The Fᵢ defect in vanadium(IV) carbide (VC) (#225) (lowest-energy site, F kicks out C and occupies its site, F coordinated by 6 V and 4 C, host C displaced off-lattice) was studied in r2SCAN (remark: run without spin, though r2SCAN would give the crystal moments), where its Bader charge on F equals -0.86 e and its F Bader volume equals 9.1 Å³.

Within r2SCAN on r2SCAN+rVV10 geometries, an F atom (no bond to the surface; accepting an H bond from O) of reacted NF3 (split into FNO (with O from the slab, with no bond to the surface) and 2 × F (on Hf)) on hydroxylated monoclinic HfO₂(-111) slab carrying 2.3 terminal OH groups, 2.3 bridging OH groups and 2.3 H₂O molecules per square nanometer of surface (adsorbed at an areal density of 0.76/nm²) (remark: other products may be lower; less sure, as electrons probably drifted into a level that the hole pulls down; a charge-transfer final state, so the main line may lie higher) is found to have a final-state partial charge on F from Bader analysis, including the charge of the core hole of 0.05 e and an increase in the adsorbate's Bader electron population with the core hole (an overestimate of the charge transfer) of 0.42.

F at a vacancy trap on the N sublattice of Ta₄N₅ (#87) (most favorable of the nonequivalent N sites, F surrounded by 4 Ta and 12 N atoms) was studied in r2SCAN, where its Bader charge on F equals -0.83 e and its F Bader volume equals 12.0 Å³.

F at a vacancy trap on the Al sublattice of Ti₂AlN (#194) (F in 3-fold Ti coordination) was studied in r2SCAN, where its Bader charge on F equals -0.83 e and its F Bader volume equals 11.1 Å³.

Within r2SCAN, (111) cleavage with F occupying interstitial sites on the fracture plane in elemental rhodium (Rh) (#225) (Γ_F = 4.0 nm⁻² (1 per 4 primitive 2D cells), cell charge q = 0, cut between atomic planes spaced by 2.19 Å, post-cleavage state with F on the geometry-optimized surface) (remark: r2SCAN probably overstates the clean faces' magnetism) is found to have a Bader charge on F of -0.64 e, a minimum F-Rh distance of 2.22 Å and a signed perpendicular distance Δz of F above the outermost atom of the host of 1.57 Å.

Within r2SCAN on r2SCAN+rVV10 geometries, an F atom (in C2F3O2; bonded to C; one of 3 alike) of the adsorbed product of the step OH* + CF3COOH → O2CCF3* + H2O on rutile SnO₂(110) hydroxylated to 4.7 terminal OH and 4.7 bridging OH per nm² (adsorbed at an areal density of 0.78/nm²) (remark: the product may have lower forms) is found to have a F Bader charge (ground state) of -0.66 e, a final-state partial charge on F from Bader analysis, including the charge of the core hole of 0.07 e and an increase in the adsorbate's Bader electron population with the core hole (an overestimate of the charge transfer) of 0.11.

An F atom (in F2HN, which has no bond to the surface; bonded to N; one of 2 alike) of reacted NF3 (split into F2HN (with H from the slab, with no bond to the surface) and F (on Si)) on Si(110):H with a single H on every topmost Si atom (adsorbed at an areal density of 0.80/nm²) was studied in r2SCAN on r2SCAN+rVV10 geometries (remark: other products may be lower), where its F Bader charge (ground state) equals -0.36 e.

Within r2SCAN, F on O's site next to Zr on Y's site in cubic Y2O3 (Ia-3) (charge -2, on the Y site with 6 O at 2.25 to 2.33 Å, atom: F with 4 Y at 2.30 to 2.41 Å and 5 O at 2.57 to 2.71 Å, part of the defect) (remark: the ground state's spin is unsure) is found to have a net Bader charge on F in the ground state of -0.87 e.